## Cu2Hg2SiSe5 in No. 81, spin-restricted
r2SCAN+rVV10 results
E_form: -0.31 eV per atom